Crystal & Space group & Case & Method & Result \\
\hline
AgHgInS3 & No. 8 & - & PBEsol & lowest optical phonon at the zone centre (negative if imaginary) 25.55 cm⁻¹ \\
Sc3ZnGa2 & No. 123 & - & HSE06 & lowest optical phonon at the zone centre (negative if imaginary) 106.7 cm⁻¹ \\
Co4Pt5 & No. 139 & - & r2SCAN & lowest optical phonon at the zone centre (negative if imaginary) 57.50 cm⁻¹ \\
YSc2InN & No. 123 & -0.75% [110] uniaxial strain & PBEsol & lowest optical phonon at the zone centre (negative if imaginary) 113.3 cm⁻¹ \\
brownmillerite Sr2In2O5 & - & +1.6% [100] uniaxial strain & r2SCAN & lowest optical phonon at the zone centre (negative if imaginary) 56.48 cm⁻¹; mean electronic relative permittivity 3.863; long-wavelength refractive index (mean over directions) 1.966 \\
NaRhS2 & R-3m & - & LDA & lowest optical phonon at the zone centre (negative if imaginary) 133.4 cm⁻¹ \\
CH5NO2 & No. 7 & - & PET-MAD-S 1.6+D3(BJ) (machine-learned potential) & lowest optical phonon at the zone centre (negative if imaginary) 53.60 cm⁻¹ \\
HgHfBr6 & No. 148 & - & PBEsol & lowest optical phonon at the zone centre (negative if imaginary) 23.99 cm⁻¹; mean electronic relative permittivity 6.070; long-wavelength refractive index (mean over directions) 2.464 \\
NiAsTe & No. 156 & - & r²SCAN+rVV10 & lowest optical phonon at the zone centre (negative if imaginary) 108.3 cm⁻¹ \\
SrAgO2 & No. 123 & - & MACE-MPA-0 (machine-learned potential) & lowest optical phonon at the zone centre (negative if imaginary) 66.38 cm⁻¹ \\
Ti2Ru3Al & No. 123 & under biaxial strain of +3.6% in the (001) plane, other dimensions fixed & r2SCAN & lowest optical phonon at the zone centre (negative if imaginary) 100.7 cm⁻¹ \\
NbV3Ni8 & No. 71 & (001) plane strained biaxially by -0.5% & r2SCAN & lowest optical phonon at the zone centre (negative if imaginary) -64.03 cm⁻¹ \\
BaPb2V6O18 & No. 5 & applied [001]–[010] shear of +1.5% & HSE06 & lowest optical phonon at the zone centre (negative if imaginary) 23.34 cm⁻¹ \\
TaGa & Cmcm & - & r2SCAN & lowest optical phonon at the zone centre (negative if imaginary) 79.58 cm⁻¹; electron-phonon coupling constant λ 0.239; electrons' mean free path at 300 K 13.96 nm \\
LaRuNAs & No. 129 & - & PBEsol & lowest optical phonon at the zone centre (negative if imaginary) 84.51 cm⁻¹ \\
WZrS2Se2 & No. 156 & (0001) plane strained biaxially by +1.6% & r²SCAN+rVV10 & lowest optical phonon at the zone centre (negative if imaginary) 21.18 cm⁻¹ \\